We ran r²SCAN on an O atom (bonded to 1 In, 1 Ga and 2 Zn; 3.14 Å from the defect) at an O vacancy holding two H (charge 0; as two H on metals; the missing O was bonded to 2 In and 1 Ga; nearest metals Ga at 1.9 Å, In at 2.3 Å, In at 2.3 Å, In at 3.5 Å and Zn at 4.0 Å) in low-density non-crystalline InGaZnO4 (mass density 4.75 g/cm³) (remark: not checked against measurements; a learned potential made the glass; with the core hole its sign may differ) and found that its initial-state O 1s binding energy relative to the average for oxygen in the defect-free film is 0.01 eV and its O 1s binding energy shift in the initial-state approximation, relative to the same atom without the defect is -0.11 eV.
When an O atom (bonded to 1 In, 1 Ga and 2 Zn; to 1 In, 1 Ga and 1 Zn without the defect; 3.39 Å from the defect) at interstitial H (charge -1; as a hydroxyl; nearest metals Ga at 2.3 Å, Zn at 2.5 Å, In at 2.7 Å, In at 2.8 Å and Zn at 2.8 Å) in In-Ga-Zn oxide (amorphous, 2:1:1 metal atomic ratio) is calculated with r²SCAN (remark: not checked against measurements; a learned potential made the glass; it may ionize in a larger cell; metals trap two of the electrons, and in HSE06 such forms are almost never as stable as charge +1; includes a lasting rearrangement of the glass; without the cell's charged background, about 0.2 eV higher per unit of positive charge; with the core hole its sign may differ), the initial-state O 1s binding energy relative to the average for oxygen in the defect-free film is 0.05 eV and the O 1s binding energy shift in the initial-state approximation, relative to the same atom without the defect is 0.43 eV.